Relaxed structures from a DFT study of P on Mo's site in free-standing monolayer 2H-MoS2

They can include metastable forms and reference structures, such as a clean host or a free molecule. Learned potentials proposed many of the starting structures, and made any amorphous part.

A slab (Mo35PS72, charge +1), relaxed in HSE06:
108
Lattice="18.902 0 0 -9.451 16.3696 0 0 0 19" pbc="T T F"
S -7.716 15.359 7.774
S 11.031 9.991 7.932
S -6.205 12.653 7.855
S -3.106 12.71 7.93
S 9.381 12.753 7.913
S -4.662 15.465 7.881
S -1.542 15.459 7.946
S 6.316 1.842 7.954
S 9.46 1.828 7.974
S 12.6 1.824 8.01
S 3.161 1.877 7.964
S -1.563 4.484 8.04
S 1.566 4.536 8.025
S 14.177 4.541 8.01
S 4.722 4.574 7.985
S 7.876 4.561 7.971
S 11.027 4.551 7.981
S -3.138 7.247 7.992
S 0.002 7.246 8.011
S 3.145 7.273 7.994
S 6.294 7.282 7.975
S 9.447 7.278 7.966
S 12.607 7.267 7.972
S -4.705 9.973 7.954
S -1.558 9.98 7.974
S 1.579 9.992 7.99
S 4.715 10.003 7.988
S 7.859 10.006 7.96
S 0.02 12.722 7.973
S 3.148 12.739 8.004
S 6.242 12.733 7.99
S 1.586 15.464 7.989
S 4.732 15.487 8.034
S 15.74 1.821 8.054
S 0.101 1.582 8.245
S 7.919 15.466 8.201
Mo -7.778 13.64 9.3
Mo 3.225 0.031 9.419
Mo -4.704 13.632 9.441
Mo 9.451 0.003 9.52
Mo 4.744 2.743 9.518
Mo 7.882 2.738 9.513
Mo 11.016 2.738 9.538
Mo 6.306 5.469 9.527
Mo 9.45 5.466 9.521
Mo 12.592 5.466 9.536
Mo -4.722 8.176 9.522
Mo -1.575 8.175 9.54
Mo 1.577 8.181 9.547
Mo 4.726 8.186 9.535
Mo 7.873 8.195 9.516
Mo 11.028 8.195 9.506
Mo -6.297 10.908 9.477
Mo -3.14 10.906 9.5
Mo 0.002 10.907 9.528
Mo 3.144 10.91 9.543
Mo 6.291 10.916 9.533
Mo 9.465 10.922 9.47
Mo -1.566 13.64 9.499
Mo 1.568 13.644 9.539
Mo -3.125 16.365 9.476
Mo 12.582 0.004 9.563
Mo 15.68 0.041 9.642
Mo 1.625 2.747 9.601
Mo 14.15 2.741 9.58
Mo 17.284 2.711 9.635
Mo -0.002 5.437 9.577
Mo 15.753 5.445 9.56
Mo 3.152 5.468 9.553
Mo 7.785 13.579 9.565
Mo 4.708 13.65 9.569
P 18.386 0.246 9.882
S -8.005 15.58 10.691
S 6.317 1.805 11.047
S -4.731 10.017 11.045
S 11.028 10.027 11.036
S -3.16 12.739 11.029
S -6.312 12.788 10.978
S 9.508 12.78 10.965
S -4.72 15.448 10.994
S 3.215 1.773 11.063
S 9.436 1.822 11.073
S 12.559 1.831 11.11
S -1.59 4.555 11.14
S 1.596 4.574 11.135
S 4.743 4.552 11.081
S 7.879 4.552 11.069
S 11.011 4.562 11.082
S 14.151 4.576 11.107
S -3.157 7.281 11.089
S -0.003 7.279 11.1
S 3.159 7.286 11.095
S 6.312 7.285 11.076
S 9.453 7.291 11.061
S 12.591 7.294 11.071
S -1.583 10.008 11.072
S 1.567 10.003 11.09
S 4.724 9.996 11.085
S 7.907 10.019 11.052
S -0.017 12.731 11.071
S 3.122 12.725 11.098
S 6.248 12.689 11.126
S -1.585 15.456 11.051
S 1.543 15.461 11.092
S 4.659 15.46 11.149
S 0.026 1.855 11.226
S 15.684 1.863 11.185
S 7.773 15.378 11.225

A slab (Mo35PS72, charge +1), relaxed in HSE06:
108
Lattice="18.902 0 0 -9.451 16.3696 0 0 0 19" pbc="T T F"
S -7.705 15.363 7.771
S -6.236 12.663 7.877
S -3.105 12.706 7.941
S -4.633 15.438 7.877
S 6.314 1.831 7.956
S 9.459 1.823 7.984
S 12.6 1.823 8.022
S 3.134 1.866 7.95
S -1.581 4.508 8.045
S 11.024 4.549 7.994
S 14.171 4.546 8.022
S 1.553 4.561 8.016
S 4.717 4.566 7.984
S 7.873 4.556 7.981
S -3.144 7.256 8.003
S -0.003 7.258 8.02
S 3.145 7.277 8.004
S 6.292 7.28 7.987
S 9.442 7.274 7.981
S 12.602 7.266 7.984
S -4.706 9.974 7.962
S -1.556 9.985 7.985
S 1.584 9.999 8.002
S 4.721 10.008 8.004
S 7.855 10.001 7.984
S 11.022 9.986 7.956
S 0.025 12.725 7.986
S 3.164 12.744 8.021
S 6.277 12.744 8.017
S 9.402 12.722 7.951
S -1.54 15.458 7.962
S 1.595 15.464 8.004
S 4.755 15.484 8.046
S 15.733 1.829 8.065
S 0.045 1.676 8.232
S 8.02 15.493 8.232
Mo -7.817 13.598 9.366
Mo -4.705 13.629 9.449
Mo -6.234 16.34 9.366
Mo 9.454 0.003 9.534
Mo 4.735 2.728 9.507
Mo 7.874 2.73 9.522
Mo 11.012 2.735 9.549
Mo 6.297 5.461 9.533
Mo 9.444 5.461 9.533
Mo 12.588 5.465 9.549
Mo 4.725 8.185 9.547
Mo 7.87 8.186 9.533
Mo 11.024 8.186 9.521
Mo 14.176 8.181 9.533
Mo -6.289 10.901 9.489
Mo -3.142 10.905 9.512
Mo 0.005 10.91 9.541
Mo 9.456 10.905 9.507
Mo -1.564 13.638 9.512
Mo -3.134 16.365 9.489
Mo 12.596 0.005 9.574
Mo 15.702 0.045 9.647
Mo 14.145 2.746 9.591
Mo 17.263 2.748 9.647
Mo 1.605 2.797 9.6
Mo -0.011 5.448 9.585
Mo 3.146 5.463 9.555
Mo 15.745 5.459 9.574
Mo -1.578 8.182 9.552
Mo 1.575 8.185 9.557
Mo 3.15 10.913 9.557
Mo 6.293 10.914 9.556
Mo 1.575 13.645 9.552
Mo 7.832 13.582 9.6
Mo 4.727 13.655 9.586
P 18.401 0.29 9.861
S -8.05 15.56 10.684
S 3.18 1.75 11.024
S -3.161 12.738 11.04
S 9.525 12.74 11.025
S -6.297 12.763 10.996
S -4.751 15.442 10.995
S 6.3 1.805 11.055
S 9.431 1.821 11.085
S 12.558 1.83 11.121
S 4.735 4.532 11.08
S 7.87 4.545 11.077
S 1.589 4.591 11.147
S 11.006 4.559 11.093
S 14.145 4.579 11.121
S -3.163 7.292 11.102
S -0.006 7.289 11.11
S 3.157 7.281 11.101
S 6.304 7.273 11.088
S 9.45 7.281 11.077
S 12.59 7.292 11.084
S -4.728 10.016 11.061
S -1.583 10.013 11.084
S 1.57 10.006 11.102
S 4.724 9.995 11.102
S 7.893 10.003 11.08
S 11.037 10.011 11.055
S -0.012 12.733 11.084
S 3.135 12.73 11.111
S 6.27 12.698 11.147
S -1.587 15.456 11.061
S 1.554 15.462 11.103
S 0.009 1.885 11.229
S 15.677 1.862 11.192
S -1.601 4.58 11.157
S 7.822 15.418 11.229
S 4.684 15.467 11.159

A slab (Mo35PS72, net moment 1 μB), relaxed in HSE06:
108
Lattice="18.902 0 0 -9.451 16.3696 0 0 0 19" pbc="T T F"
S -7.732 15.358 7.785
S -6.23 12.666 7.888
S -3.112 12.71 7.947
S 9.397 12.726 7.948
S -4.666 15.457 7.899
S 6.313 1.835 7.968
S 9.459 1.824 7.988
S 12.601 1.822 8.022
S 3.152 1.876 7.97
S -1.569 4.505 8.043
S 1.565 4.548 8.032
S 11.026 4.55 7.998
S 14.176 4.543 8.022
S 4.719 4.571 7.998
S 7.874 4.558 7.987
S -3.141 7.254 8.006
S 0 7.254 8.022
S 3.144 7.278 8.006
S 6.294 7.282 7.994
S 9.445 7.277 7.986
S 12.605 7.268 7.989
S -4.706 9.977 7.969
S -1.559 9.984 7.988
S 1.58 9.996 8.003
S 4.715 10.003 8.003
S 7.855 10.004 7.987
S 11.027 9.991 7.962
S 0.019 12.723 7.986
S 3.155 12.738 8.018
S 6.265 12.735 8.011
S -1.545 15.457 7.962
S 1.588 15.462 8.002
S 4.74 15.477 8.04
S 15.739 1.824 8.062
S 0.072 1.644 8.239
S 7.969 15.485 8.221
Mo 3.206 0.023 9.416
Mo -7.819 13.62 9.358
Mo 9.451 0 9.533
Mo 4.738 2.735 9.526
Mo 7.879 2.733 9.527
Mo 6.302 5.464 9.541
Mo 9.448 5.463 9.538
Mo -4.722 8.18 9.537
Mo 7.873 8.19 9.537
Mo 11.026 8.189 9.526
Mo -6.287 10.905 9.498
Mo -3.141 10.906 9.516
Mo 0.002 10.909 9.541
Mo 9.457 10.912 9.507
Mo -4.707 13.631 9.459
Mo -1.566 13.638 9.514
Mo -3.13 16.362 9.493
Mo 12.589 0.001 9.572
Mo 15.686 0.033 9.64
Mo 11.016 2.734 9.55
Mo 14.151 2.742 9.588
Mo 17.282 2.739 9.636
Mo 1.63 2.762 9.606
Mo -0.005 5.446 9.586
Mo -3.15 5.453 9.572
Mo 3.148 5.474 9.563
Mo 12.594 5.465 9.551
Mo -1.575 8.181 9.553
Mo 1.575 8.184 9.559
Mo 4.722 8.187 9.55
Mo 3.145 10.911 9.557
Mo 6.284 10.91 9.553
Mo 1.57 13.642 9.55
Mo 4.715 13.649 9.581
Mo 7.822 13.573 9.591
P 18.399 0.264 9.841
S -8.057 15.592 10.67
S -3.161 12.739 11.044
S -6.306 12.774 11
S 9.521 12.753 11.017
S -4.738 15.45 11.004
S 3.203 1.767 11.067
S 6.31 1.802 11.059
S 9.435 1.819 11.085
S 12.564 1.827 11.119
S 4.736 4.546 11.089
S 7.875 4.547 11.083
S 1.595 4.581 11.143
S 11.012 4.558 11.094
S 14.153 4.573 11.118
S -3.157 7.286 11.102
S -0.004 7.284 11.111
S 3.155 7.287 11.108
S 6.306 7.279 11.091
S 9.452 7.285 11.08
S 12.594 7.291 11.086
S -4.725 10.016 11.065
S -1.582 10.011 11.086
S 1.567 10.006 11.102
S 4.719 9.995 11.103
S 7.893 10.011 11.078
S 11.036 10.018 11.058
S -0.015 12.732 11.084
S 3.128 12.727 11.109
S 6.261 12.693 11.141
S -1.586 15.454 11.064
S 1.549 15.459 11.101
S 0.021 1.869 11.215
S 15.692 1.856 11.181
S -1.591 4.568 11.152
S 7.804 15.404 11.215
S 4.673 15.458 11.155

A slab (Mo35PS72, charge -1), relaxed in r2SCAN+rVV10:
108
Lattice="19.0338 0 0 -9.5169 16.4837 0 0 0 19" pbc="T T F"
S -7.768 15.475 7.773
S -6.297 12.772 7.918
S -4.693 15.552 7.918
S 6.349 1.84 7.985
S 9.524 1.833 8.003
S 12.696 1.831 8.032
S 3.158 1.873 7.982
S -1.578 4.555 8.048
S 1.575 4.604 8.032
S 4.749 4.596 8.009
S 7.927 4.585 8.002
S 11.104 4.579 8.011
S 14.279 4.574 8.032
S -3.163 7.312 8.015
S 0.001 7.319 8.028
S 3.168 7.336 8.015
S 6.338 7.33 8.01
S 9.51 7.327 8.002
S 12.692 7.32 8.003
S -4.739 10.051 7.981
S -1.569 10.06 7.999
S 1.591 10.071 8.014
S 4.748 10.072 8.015
S 7.911 10.073 8.009
S 11.099 10.066 7.985
S -3.133 12.799 7.963
S 0.02 12.813 7.999
S 3.179 12.824 8.028
S 6.318 12.818 8.032
S 9.474 12.813 7.981
S -1.557 15.562 7.981
S 1.604 15.567 8.015
S 4.784 15.574 8.048
S 15.863 1.831 8.072
S 0.061 1.72 8.231
S 8.058 15.571 8.231
Mo -7.901 13.702 9.422
Mo -6.299 16.475 9.422
Mo 4.759 2.747 9.545
Mo 7.93 2.747 9.55
Mo 11.103 8.243 9.549
Mo -6.323 10.979 9.522
Mo -3.16 10.982 9.538
Mo 9.518 10.989 9.544
Mo -4.735 13.723 9.484
Mo -1.573 13.73 9.538
Mo -3.152 16.47 9.522
Mo 11.097 2.749 9.569
Mo 1.629 2.814 9.616
Mo 14.259 2.757 9.604
Mo -3.17 5.498 9.588
Mo -0.004 5.503 9.601
Mo 3.168 5.519 9.578
Mo 6.342 5.497 9.562
Mo 9.513 5.497 9.559
Mo 12.685 5.5 9.569
Mo -4.753 8.24 9.556
Mo -1.585 8.244 9.571
Mo 1.587 8.248 9.577
Mo 4.753 8.245 9.571
Mo 7.927 8.243 9.562
Mo 0.004 10.987 9.561
Mo 3.168 10.986 9.577
Mo 6.321 10.98 9.578
Mo 1.585 13.735 9.57
Mo 4.75 13.736 9.601
Mo 7.894 13.666 9.615
Mo 0.005 16.481 9.556
Mo 3.17 16.481 9.588
Mo 15.814 0.014 9.651
Mo 17.412 2.782 9.651
P 18.539 0.286 9.829
S -8.115 15.674 10.697
S -6.341 12.845 11.035
S -4.777 15.553 11.036
S 3.199 1.767 11.078
S 6.344 1.814 11.09
S 9.504 1.829 11.113
S 12.662 1.836 11.142
S 4.76 4.572 11.114
S 7.927 4.575 11.111
S 11.092 4.585 11.12
S 14.258 4.601 11.142
S -3.178 7.341 11.128
S -0.003 7.347 11.138
S 3.176 7.341 11.134
S 6.346 7.325 11.12
S 9.518 7.332 11.111
S 12.685 7.34 11.113
S -4.754 10.084 11.097
S -1.59 10.083 11.114
S 1.579 10.078 11.129
S 4.748 10.063 11.134
S 7.938 10.076 11.114
S 11.118 10.083 11.09
S -3.177 12.824 11.078
S -0.01 12.82 11.114
S 3.153 12.814 11.138
S 9.586 12.831 11.078
S -1.592 15.559 11.098
S 1.571 15.566 11.128
S 0.03 1.914 11.227
S 15.816 1.858 11.199
S -1.599 4.616 11.177
S 1.605 4.632 11.169
S 6.308 12.778 11.168
S 7.875 15.501 11.227
S 4.72 15.561 11.176

A slab (Mo35PS72, charge -1), relaxed in r2SCAN+rVV10:
108
Lattice="19.0338 0 0 -9.5169 16.4837 0 0 0 19" pbc="T T F"
S 6.353 1.827 7.95
S 9.518 1.83 7.945
S 12.684 1.828 7.947
S 15.853 1.838 7.949
S -1.588 4.612 7.932
S 1.591 4.61 7.934
S 4.759 4.587 7.95
S 7.931 4.579 7.947
S 11.104 4.579 7.946
S 14.277 4.587 7.947
S -3.17 7.338 7.942
S 0.001 7.338 7.946
S 3.173 7.336 7.943
S 6.344 7.327 7.946
S 9.518 7.326 7.946
S 12.692 7.327 7.945
S -4.747 10.069 7.942
S -1.582 10.075 7.942
S 1.584 10.075 7.942
S 4.75 10.068 7.941
S 7.925 10.069 7.948
S 11.111 10.07 7.948
S -6.316 12.802 7.933
S -3.161 12.815 7.946
S 0.001 12.816 7.941
S 3.163 12.814 7.944
S 6.32 12.802 7.931
S 9.519 12.809 7.949
S -4.729 15.555 7.934
S -1.577 15.562 7.942
S 1.577 15.562 7.94
S 4.729 15.554 7.93
S 0.001 1.803 8.044
S 3.186 1.838 7.951
S -7.954 15.582 8.045
S 7.958 15.583 8.042
P 0 0.001 9.501
Mo 3.246 0.007 9.502
Mo 15.789 0.005 9.498
Mo 7.935 2.746 9.502
Mo 11.102 2.746 9.5
Mo 1.63 2.806 9.502
Mo 4.767 2.751 9.503
Mo 14.27 2.751 9.499
Mo 17.408 2.809 9.5
Mo -3.167 5.517 9.5
Mo 0.001 5.509 9.501
Mo 3.169 5.516 9.502
Mo 6.346 5.498 9.502
Mo 9.518 5.495 9.501
Mo 12.69 5.498 9.5
Mo -4.753 8.244 9.5
Mo 4.756 8.244 9.501
Mo 7.93 8.24 9.501
Mo 11.107 8.24 9.501
Mo -1.586 8.251 9.501
Mo 1.588 8.251 9.501
Mo -6.323 10.982 9.501
Mo -3.164 10.984 9.501
Mo 0.001 10.989 9.5
Mo 3.166 10.984 9.499
Mo 6.325 10.982 9.499
Mo 9.518 10.981 9.5
Mo -4.744 13.729 9.502
Mo -1.577 13.732 9.501
Mo 1.579 13.732 9.499
Mo 4.746 13.729 9.498
Mo 7.901 13.67 9.499
Mo 11.137 13.67 9.501
Mo -3.155 16.469 9.502
Mo 0.001 16.479 9.5
Mo 3.156 16.469 9.499
S 0 1.803 10.958
S 15.852 1.837 11.049
S -7.955 15.582 10.959
S 7.956 15.583 10.955
S 3.185 1.838 11.053
S 6.354 1.827 11.055
S 9.519 1.83 11.056
S 12.684 1.827 11.052
S -1.588 4.611 11.069
S 1.59 4.61 11.07
S 4.76 4.587 11.055
S 7.932 4.579 11.056
S 11.105 4.579 11.055
S 14.277 4.586 11.052
S -3.17 7.337 11.059
S 0.001 7.338 11.056
S 3.172 7.337 11.06
S 6.345 7.328 11.057
S 9.518 7.326 11.055
S 12.692 7.327 11.056
S -4.747 10.069 11.059
S -1.581 10.075 11.059
S 1.584 10.076 11.059
S 4.75 10.069 11.059
S 7.925 10.071 11.053
S 11.111 10.07 11.053
S -6.317 12.802 11.07
S -3.16 12.815 11.056
S 0.002 12.817 11.058
S 3.163 12.815 11.054
S 6.319 12.803 11.067
S 9.517 12.809 11.05
S -4.728 15.554 11.07
S -1.575 15.561 11.06
S 1.578 15.561 11.058
S 4.73 15.554 11.066

A slab (Mo35PS72, charge -1), relaxed in HSE06:
108
Lattice="18.902 0 0 -9.451 16.3696 0 0 0 19" pbc="T T F"
S -7.725 15.373 7.789
S -6.259 12.685 7.925
S -4.664 15.447 7.925
S 6.307 1.828 7.993
S 9.457 1.82 8.01
S 12.605 1.818 8.039
S 3.14 1.865 7.989
S 11.026 4.547 8.018
S 14.179 4.544 8.039
S 1.564 4.569 8.041
S 4.716 4.566 8.019
S 7.871 4.554 8.01
S -3.141 7.262 8.022
S 0.001 7.266 8.037
S 3.145 7.284 8.025
S 6.293 7.28 8.019
S 9.443 7.276 8.01
S 12.603 7.269 8.01
S -4.707 9.982 7.988
S -1.559 9.99 8.006
S 1.58 10.001 8.023
S 4.715 10.003 8.025
S 7.854 10.003 8.019
S 11.021 9.994 7.993
S -3.115 12.712 7.97
S 0.02 12.725 8.006
S 3.159 12.736 8.038
S 6.276 12.73 8.041
S 9.406 12.718 7.989
S -1.548 15.455 7.988
S 1.592 15.459 8.022
S 15.748 1.821 8.076
S -1.569 4.523 8.054
S 4.749 15.467 8.054
S 0.059 1.692 8.248
S 8.015 15.473 8.248
Mo 3.196 0 9.423
Mo -7.853 13.601 9.423
Mo 4.729 2.729 9.545
Mo 7.876 2.729 9.549
Mo 11.026 8.184 9.549
Mo -6.281 10.903 9.521
Mo -3.14 10.906 9.537
Mo 9.452 10.909 9.545
Mo -4.707 13.63 9.483
Mo -1.564 13.636 9.537
Mo -3.132 16.357 9.521
Mo 15.701 0.021 9.647
Mo 11.019 2.73 9.568
Mo 14.158 2.739 9.601
Mo 1.622 2.79 9.617
Mo 17.283 2.761 9.647
Mo -3.149 5.461 9.587
Mo -0.005 5.461 9.601
Mo 3.145 5.481 9.58
Mo 6.298 5.46 9.563
Mo 9.446 5.459 9.559
Mo 12.596 5.462 9.568
Mo -4.722 8.183 9.555
Mo -1.575 8.187 9.57
Mo 1.575 8.19 9.578
Mo 4.719 8.188 9.573
Mo 7.871 8.186 9.563
Mo 0.002 10.912 9.561
Mo 3.145 10.91 9.578
Mo 6.277 10.905 9.58
Mo 1.573 13.64 9.57
Mo 4.719 13.643 9.601
Mo 7.845 13.57 9.617
Mo 0.003 16.367 9.555
Mo 3.147 16.366 9.587
P 18.44 0.267 9.827
S -8.078 15.577 10.681
S -6.3 12.756 11.027
S -4.746 15.448 11.027
S 3.182 1.755 11.072
S 6.302 1.801 11.082
S 9.437 1.816 11.104
S 12.573 1.824 11.132
S 4.728 4.541 11.107
S 7.872 4.543 11.103
S 11.015 4.553 11.111
S 14.158 4.57 11.132
S -3.157 7.291 11.118
S -0.005 7.293 11.129
S 3.153 7.29 11.127
S 6.302 7.275 11.113
S 9.453 7.281 11.103
S 12.597 7.289 11.104
S -4.722 10.015 11.088
S -1.581 10.014 11.105
S 1.566 10.009 11.122
S 4.714 9.994 11.127
S 7.882 10.005 11.107
S 11.042 10.011 11.082
S -3.159 12.737 11.067
S -0.012 12.732 11.105
S 3.132 12.727 11.129
S 9.522 12.736 11.072
S -1.583 15.451 11.088
S 1.558 15.458 11.119
S 15.702 1.847 11.187
S 0.024 1.888 11.211
S -1.59 4.582 11.167
S 1.592 4.596 11.162
S 6.267 12.692 11.162
S 7.828 15.404 11.211
S 4.688 15.456 11.168

A slab (Mo35PS72, charge -1), relaxed in HSE06:
108
Lattice="18.902 0 0 -9.451 16.3696 0 0 0 19" pbc="T T F"
S -1.579 4.575 7.94
S 1.579 4.575 7.94
S -3.149 7.286 7.949
S 3.149 7.286 7.949
S -4.716 10 7.949
S -1.572 10.006 7.949
S 1.572 10.005 7.949
S 4.715 10 7.949
S -6.279 12.715 7.939
S 0 12.728 7.949
S 6.278 12.715 7.94
S -4.7 15.45 7.94
S 4.699 15.449 7.94
S -1.567 15.454 7.949
S 1.566 15.454 7.949
S 3.167 1.828 7.956
S 6.309 1.815 7.955
S 9.451 1.817 7.952
S 12.592 1.815 7.955
S 15.735 1.828 7.957
S 7.876 4.547 7.953
S 11.026 4.547 7.953
S 4.726 4.557 7.955
S 14.176 4.557 7.955
S 0 7.284 7.954
S 6.299 7.276 7.952
S 9.451 7.275 7.953
S 12.603 7.276 7.952
S 7.867 9.998 7.955
S 11.034 9.998 7.955
S -3.143 12.728 7.954
S 3.143 12.728 7.954
S 9.451 12.713 7.956
S 0 1.774 8.062
S -7.915 15.483 8.061
S 7.915 15.483 8.062
P 0.001 0 9.501
Mo 3.222 0.015 9.5
Mo 15.679 0.014 9.501
Mo 4.736 2.734 9.5
Mo 7.88 2.728 9.5
Mo 11.022 2.728 9.499
Mo 14.166 2.734 9.5
Mo 1.624 2.783 9.501
Mo 17.278 2.784 9.501
Mo -3.146 5.478 9.5
Mo 0 5.466 9.5
Mo 3.146 5.478 9.5
Mo 6.302 5.46 9.5
Mo 9.451 5.457 9.499
Mo 12.6 5.46 9.499
Mo -4.722 8.187 9.499
Mo -1.576 8.193 9.499
Mo 1.576 8.193 9.5
Mo 4.721 8.187 9.5
Mo 7.873 8.182 9.5
Mo 11.028 8.182 9.499
Mo -6.281 10.907 9.499
Mo -3.144 10.909 9.499
Mo 0 10.913 9.499
Mo 3.143 10.909 9.5
Mo 6.28 10.907 9.5
Mo 9.451 10.902 9.5
Mo -4.718 13.637 9.5
Mo -1.568 13.638 9.499
Mo 1.568 13.638 9.499
Mo 4.717 13.637 9.5
Mo 7.852 13.572 9.501
Mo 11.05 13.572 9.5
Mo -3.135 16.355 9.5
Mo 0 16.365 9.499
Mo 3.134 16.355 9.5
S 0 1.774 10.94
S -7.915 15.483 10.94
S 7.915 15.483 10.94
S 3.167 1.828 11.044
S 6.31 1.815 11.044
S 9.451 1.817 11.047
S 12.592 1.815 11.044
S 15.735 1.829 11.044
S 7.876 4.547 11.046
S 11.026 4.547 11.046
S 4.726 4.557 11.045
S 14.175 4.557 11.044
S -3.149 7.286 11.05
S 0 7.284 11.045
S 6.299 7.276 11.047
S 9.451 7.275 11.046
S 12.603 7.277 11.047
S -4.716 10 11.05
S -1.572 10.006 11.049
S 1.572 10.006 11.05
S 7.867 9.998 11.044
S 11.034 9.998 11.044
S -3.143 12.728 11.045
S 0 12.728 11.049
S 3.143 12.728 11.045
S 9.451 12.713 11.044
S -1.567 15.454 11.05
S 1.566 15.454 11.05
S -1.579 4.576 11.06
S 1.579 4.575 11.061
S 3.149 7.286 11.05
S 4.715 10 11.05
S -6.278 12.714 11.06
S 6.278 12.715 11.06
S -4.699 15.449 11.06
S 4.698 15.449 11.06

A slab (Mo35PS72, charge -2, net moment 1 μB), relaxed in r2SCAN+rVV10:
108
Lattice="19.0338 0 0 -9.5169 16.4837 0 0 0 19" pbc="T T F"
S 3.18 1.836 7.942
S 6.351 1.832 7.946
S 9.521 1.831 7.944
S 12.694 1.826 7.945
S -1.585 4.625 7.931
S 1.589 4.597 7.942
S 4.762 4.584 7.946
S 7.936 4.581 7.944
S 11.11 4.58 7.944
S 14.286 4.58 7.947
S -3.169 7.34 7.939
S 0.002 7.341 7.94
S 3.17 7.33 7.942
S 6.346 7.329 7.944
S 9.522 7.331 7.944
S 12.695 7.328 7.943
S -4.745 10.069 7.939
S -1.583 10.074 7.939
S 1.578 10.071 7.939
S 4.743 10.065 7.938
S 7.928 10.079 7.945
S 11.11 10.08 7.946
S -6.305 12.799 7.931
S -3.158 12.814 7.939
S -0.005 12.814 7.938
S 3.149 12.806 7.937
S 6.307 12.797 7.935
S 4.719 15.546 7.934
S -4.74 15.56 7.941
S -1.583 15.563 7.941
S 1.572 15.558 7.938
S 15.875 1.813 7.957
S -0.021 1.876 7.963
S 9.508 12.838 7.955
S -7.903 15.528 7.963
S 7.869 15.532 7.962
P 0.455 0.261 9.514
Mo 7.937 2.749 9.498
Mo 11.108 2.746 9.497
Mo 14.283 2.743 9.497
Mo -1.609 2.823 9.501
Mo 1.606 2.786 9.503
Mo 4.769 2.753 9.5
Mo -3.165 5.522 9.499
Mo 0.003 5.52 9.501
Mo 3.174 5.507 9.5
Mo 6.349 5.498 9.499
Mo 9.523 5.497 9.498
Mo 12.697 5.496 9.498
Mo -4.751 8.246 9.498
Mo 1.585 8.249 9.499
Mo 4.753 8.24 9.498
Mo 7.933 8.245 9.497
Mo 11.109 8.246 9.497
Mo -1.584 8.252 9.499
Mo -6.317 10.982 9.498
Mo -3.163 10.985 9.498
Mo -0.003 10.987 9.498
Mo 3.157 10.98 9.497
Mo 6.318 10.975 9.496
Mo 9.517 10.996 9.497
Mo -7.879 13.678 9.499
Mo -4.735 13.726 9.499
Mo -1.581 13.731 9.498
Mo 1.571 13.727 9.497
Mo 4.724 13.716 9.495
Mo 7.882 13.71 9.492
Mo -6.3 16.48 9.502
Mo -3.16 16.478 9.499
Mo -0.003 16.479 9.497
Mo 3.147 16.467 9.496
Mo 6.298 16.451 9.493
S 12.694 1.825 11.049
S 15.872 1.809 11.037
S -0.021 1.881 11.047
S 14.285 4.579 11.049
S 7.928 10.08 11.048
S 11.109 10.08 11.049
S 9.504 12.838 11.037
S -7.898 15.525 11.046
S 7.879 15.537 11.015
S 3.183 1.837 11.062
S 6.353 1.832 11.053
S 9.523 1.831 11.052
S -1.586 4.626 11.069
S 1.589 4.599 11.06
S 4.763 4.585 11.054
S 7.937 4.582 11.053
S 11.111 4.579 11.051
S -3.17 7.34 11.058
S 0.002 7.343 11.059
S 3.171 7.332 11.057
S 6.347 7.33 11.052
S 9.522 7.331 11.051
S 12.694 7.328 11.052
S -4.745 10.068 11.057
S -1.583 10.075 11.057
S 1.579 10.073 11.057
S 4.744 10.066 11.056
S -6.305 12.798 11.068
S -3.157 12.814 11.058
S -0.004 12.815 11.056
S 3.151 12.808 11.055
S 6.309 12.8 11.054
S 4.722 15.546 11.055
S -4.738 15.559 11.06
S -1.582 15.563 11.056
S 1.573 15.558 11.056
